Computed values

LDA run on hexagonal Al3 Ca3 Sn2 Zn1 [P-62m, No. 189] finished: electronic DOS in a window of about ±0.2 eV centered on the Fermi energy = 0.389 states/eV per atom
LDA run on hexagonal As1 Ni2 Se2 [P63/mmc, No. 194], 2D slab, 1 ML finished: electronic DOS in a window of about ±0.2 eV centered on the Fermi energy = 0.540 states/eV per atom
HSE06 run on GdCd3 [P63/mmc], (0001) surface, 7.4 Å film (remark: doubtful) finished: electronic DOS in a window of about ±0.2 eV centered on the Fermi energy = 0.472 states/eV per atom
HSE06 run on Ru5Rh [C2/m], (100) surface, 14.1 Å film finished: electronic DOS in a window of about ±0.2 eV centered on the Fermi energy = 0.797 states/eV per atom